DFT results

La5Ir2Ge5 in C2/m was studied in r2SCAN, where its states at the Fermi level equals 0.51 per eV per atom.

Within r2SCAN, Sr3Au3Al2 in Cmcm is found to have a states at the Fermi level of 0.45 per eV per atom.

Within r2SCAN, C14 Laves phase TbRe2 is found to have a states at the Fermi level of 0.73 per eV per atom.

Within r2SCAN+rVV10, TaSeBr in C2/m is found to have a states at the Fermi level of 0.30 per eV per atom.

Within r2SCAN, GdThB8 in Cmmm is found to have a states at the Fermi level of 0.16 per eV per atom.

Ti4NbCo3 in Pmmm was studied in r2SCAN, where its states at the Fermi level equals 0.76 per eV per atom.

Within r2SCAN, Nb3Mn in Fm-3m is found to have a states at the Fermi level of 0.98 per eV per atom.

Sc5HfSb6 in C2/m was studied in r2SCAN+rVV10, where its states at the Fermi level equals 0.24 per eV per atom.

Within r2SCAN, Ca2NiRuSn4 in Amm2 is found to have a states at the Fermi level of 0.37 per eV per atom.

Within r2SCAN, HfPt6Cu5 in Cmmm is found to have a states at the Fermi level of 0.35 per eV per atom.

Within r2SCAN+rVV10, C20H28AuS6 in P-1 is found to have a states at the Fermi level of 0.062 per eV per atom.

Within r2SCAN, BaSr in P63/mmc is found to have a states at the Fermi level of 0.79 per eV per atom.

Within r2SCAN, Pd7Au in Fm-3m is found to have a states at the Fermi level of 1.23 per eV per atom.

NdYbS3 in Cmcm was studied in r2SCAN, where its states at the Fermi level equals 0.16 per eV per atom.

Within r2SCAN, Y2AuSe in Cmcm is found to have a states at the Fermi level of 0.47 per eV per atom.

Within r2SCAN, CaRhGe2 in Immm is found to have a states at the Fermi level of 0.50 per eV per atom.